- SrWF6 (P-1, No. 2): r²SCAN+U effective electron mass at 4° to the c direction 34 m0
- TaV2B4 (Immm): r2SCAN enthalpy of formation -0.85 eV/atom
- V5Ru6Ir (Immm, No. 71): r2SCAN volume-specific absorption cross-section σ_abs/V of a small sphere in H₂O (400–700 nm) 5.7 μm²/μm³, volume-specific absorption cross-section σ_abs/V of a small sphere in H₂O (700–1350 nm) 2.3 μm²/μm³
- RaTe2 (C2/c, No. 15): HSE06 computed E_g 1.04 eV
- SrAg9Zn3 (C2/m, No. 12): r2SCAN reflectivity at 450 nm 76 %, reflectivity at 550 nm 82 %, reflectivity at 633 nm 82 %, reflectivity at 650 nm 82 %
- SrMnNpO5 (P-1, No. 2): r²SCAN+U shifted to the HSE06 gap computed onset energy in excess of the band gap E_g 0.23 eV, absorption threshold for vertical transitions at α = 10 μm⁻¹ 2.85 eV, direct-transition absorption coefficient α(589 nm) 0.00 per μm, theoretical maximum power conversion efficiency of a 0.5 μm thick solar cell from direct absorption 12.8 %
- C32H36N2 (P-1, No. 2): r²SCAN+rVV10 second-order elastic constant C11 15.8 GPa, second-order elastic constant C12 9.7 GPa, second-order elastic constant C13 7.7 GPa, second-order elastic constant C22 15.6 GPa, second-order elastic constant C23 8.6 GPa, second-order elastic constant C33 30.9 GPa
- Cs3AuF6 (P4/mnc): r2SCAN electron DOS mass m_de 2.3 m0, conduction band effective density of states N_c at 300 K 9e+19 per cm³, E_CB2 − E_CB1 0.00 eV, hole eff. mass 1.8 m0, m_h* (DOS) 16 m0, effective density of states in the valence band at 300 K 1.5e+21 per cm³